Calculated properties

Zn3BeS4 (zinc beryllium sulfide) [R3m]; an independent-particle absorption spectrum (r2SCAN, shifted to HSE06's gap); calculated height of the onset of absorption above the band gap 0.04 eV